First-principles data

compound; space group; system; theory; median mean free path of heat-carrying phonons [nm]; median velocity of the phonons responsible for heat conduction [km/s]; κ-weighted median phonon relaxation time [ps]
Mg2PdO4; Cmmm; at 300 K; r2SCAN meta-GGA; 37; 4.0; 8.1